Simulation summary

Pd3Te4 (space group I41/amd, no. 141) | AM05 | N(E) within ~0.4 eV of EF 0.563 states/eV per atom
YAg9Bi2 (space group P-1, no. 2), neutral silver vacancy defect (site 3 of 3), 36-atom cell, from the pure elements | MACE-MPA-0 (machine-learned potential) | defect formation energy 0.5 eV
ScIrCoIn (space group F-43m, no. 216), yttrium atom occupying a scandium lattice site, 1 in 8 | DFT (PBEsol) | N(E) within ~0.4 eV of EF 0.457 states/eV per atom
ZrIrPt2 (space group P4/mmm, no. 123), hafnium atom occupying a zirconium lattice site, 1 in 8 | optB88-vdW | N(E) within ~0.4 eV of EF 0.547 states/eV per atom
WMo2Se3Te3 (space group Cm, no. 8), freestanding sheet, 2 layers | r²SCAN+rVV10 (remark: doubtful) | EA 3.6 eV
CdAl2S3Se (space group P1), neutral Al interstitial, 35-atom cell | r2SCAN meta-GGA | net μ_spin per cell 1 μ_B | largest on-site spin moment 0.234 μ_B
LiCaAs (space group P4/nmm, no. 129) | DFT (PBEsol) | volume 20 A^3/atom
HfTi2C3 (space group I4/mmm, no. 139), neutral carbon vacancy defect (next to 4 Hf and 2 Ti), 30-atom cell | mBEEF | N(E) within ~0.4 eV of EF 0.169 states/eV per atom
Rb2CdCl2Br2 (space group I4/mmm), neutral Br vacancy, 35-atom cell | r²SCAN+rVV10 (remark: doubtful) | net μ_spin per cell 0.500 μ_B | largest on-site spin moment 0.108 μ_B
V7Ru5 (space group Cmmm), (010) surface, 6.3 Å film | r2SCAN meta-GGA | surface energy γ 2.7 J m⁻²
MgRuNiAl (space group F-43m, no. 216) | r2SCAN meta-GGA | a-axis length 5.951 Å | volumetric mass density 6.653 g/cm^3 | mean nearest-neighbour distance 2.577 Å | shortest nearest-neighbor distance 2.577 Å
ThRu4P12 (space group Im-3, no. 204), neutral phosphorus antisite on the ruthenium site, 34-atom cell, from the pure elements | TPSS (remark: doubtful: it includes the strain energy of another functional's geometry) | defect formation energy 4.5 eV
Ga2AlAs3 (space group Cc), C substituting for As (site 3 of 3), 1 in 24 | DFT (PBEsol) | calculated largest eigenvalue gap in the neighborhood of the Fermi level 0.837 eV | calculated E_LUMO − E_HOMO 0.000 eV
Tl2Pd3Se4 (space group Fmmm, no. 69), (110) surface, 10.8 Å film | HSEsol | EA 4.7 eV
ScCuSe2 (space group P3m1, no. 156) | rMS-RPBEl (remark: doubtful: it includes the strain energy of another functional's geometry) | formation energy per atom -1.1 eV per atom
Ba4SbS2 (space group P21/m, no. 11), neutral hydrogen in an interstitial position, 28-atom cell, from the pure elements | DFT-LDA (remark: doubtful: it includes the strain energy of another functional's geometry) | defect formation energy -1.5 eV